1. a-InGaZnO<sub>4</sub>, In atom (with a share of the trapped electrons; neighbours O at 2.18, 2.19, 2.33, 2.35 and 2.49 Å; nearest metal In at 2.94 Å; 5.32 Å from the defect) at interstitial H (charge -1; as a hydroxyl; nearest metals Zn at 2.3 Å, Ga at 2.4 Å, Zn at 2.6 Å, Ga at 2.7 Å and Zn at 2.7 Å): r2SCAN (remark: such values missed their lab check, which had only other elements; a learned potential made the glass; the structure isn't a minimum in HSE06; it may ionize in a larger cell; metals trap two of the electrons, and in HSE06 such forms are almost never as stable as charge +1; includes a lasting rearrangement of the glass) quadrupole coupling C_Q of ¹¹⁵In 191 MHz, field-gradient asymmetry η 0.73
2. a-InGaZnO (In:Ga:Zn = 2:1:1), In atom (bonded to 5 O; to 6 O without the defect; 2.34 Å from the defect) at an O vacancy holding one H (charge +1; as H on metal; the missing O was bonded to 2 In and 2 Zn; nearest metals Zn at 1.8 Å, Zn at 2.0 Å, In at 2.3 Å, In at 2.6 Å and Ga at 3.4 Å): r2SCAN (remark: such values missed their lab check, which had only other elements; a learned potential made the glass) quadrupole coupling C_Q of ¹¹⁵In 319 MHz, field-gradient asymmetry η 0.51
3. amorphous In-Ga-Zn oxide (In:Ga:Zn = 5:1:3), In atom (bonded to 5 O; to 6 O without the defect; 3.77 Å from the defect) at interstitial H (charge -1; as a hydroxyl; nearest metals Ga at 2.4 Å, Ga at 2.6 Å, Zn at 2.6 Å, In at 2.7 Å and In at 2.8 Å): r2SCAN (remark: such values missed their lab check, which had only other elements; a learned potential made the glass; it may ionize in a larger cell; metals trap two of the electrons, and in HSE06 such forms are almost never as stable as charge +1; includes a lasting rearrangement of the glass; the sign means little, as η is near 1) quadrupole coupling C_Q of ¹¹⁵In -179 MHz, field-gradient asymmetry η 0.98
4. a-InZnO (In:Zn = 5:1), In atom (with a share of the trapped electrons; neighbours O at 2.10, 2.13, 2.17 and 2.28 Å; nearest metal In at 2.83 Å; 4.34 Å from the defect) at interstitial H (charge -1; as a hydroxyl; nearest metals In at 2.4 Å, In at 2.7 Å, In at 2.7 Å, In at 2.7 Å and In at 2.8 Å): HSE06 on r2SCAN geometries (remark: such values missed their lab check, which had only other elements; a learned potential made the glass; it may ionize in a larger cell; metals trap two of the electrons, and in HSE06 such forms are almost never as stable as charge +1) quadrupole coupling C_Q of ¹¹⁵In 287 MHz, field-gradient asymmetry η 0.59